Computed values

crystal & case & method & remark & result \\
\hline
atomic H adsorbed on Ru(10-15) precovered with 1.2 cymene per nm² & 1.69 nm² cell, cymene: p-cymene & rev-vdW-DF2 & this method missed its lab check on clean surfaces & formation energy E_f with respect to gaseous H₂ -0.93 eV \\
manganese interstitial in amorphous HfSiO₄ & charge q = +3, EF − E_VBM = Eg/2, mean of the per-cell minimum-energy sites & PBEsol on r2SCAN geometries & not checked against measurements; a learned potential made the glass & formation energy in the Mn-rich limit (bulk Mn reference) 1.54 eV; solution energy with a gas-phase Mn atom as reference -3.01 eV \\
bare Si(100), with buckled dimers (p(2×2)) & C atom (bonded to H, N and 2 C; one of 2 alike) of intact adsorbed SiH3(NiPr2), coverage 0.85 per nm² & r2SCAN ΔSCF on r2SCAN+rVV10 geometries & not checked against measurements; at best metastable, as a reacted form is lower & core-level C 1s binding-energy shift (relative to C bonded to H, N and 2 C in gaseous SiH3(NiPr2)) -0.20 eV \\
a-CaMgSi₂O₆ & reaction Mg-O + HF → Mg-F + H-O of one molecule with one Mg-O bond, one 1.92 Å bond taken as typical, Mg (attacked, 4 O neighbours) and O (leaving, 1 Si, 1 Mg and 1 Ca neighbours at 128° and 133° to the bond) & r2SCAN+rVV10 & a learned potential made the glass; the molecule falls apart with no barrier; the attacked bond doesn't fully break & calculated product-state energy gap of the cell at the Gamma point 4.55 eV \\